First-principles data

Q: What does RPBE give for an O vacancy near the interface of m-HfO2(001) on a-SiO2 (2.2 Å into the amorphous SiO2 from interface 1, total charge 0, reaction: among the atoms of Si-Si + NH3, a step that breaks Si-Si and N-H and forms Hf-O, Hf-N, Hf-O, Si-O and Si-H) (remark: one path at one site in one model; a more direct path may be much lower; not checked against measurements)?
A: The saddle-point energy relative to the neutral site and NH3 at infinite separation is 1.36 eV.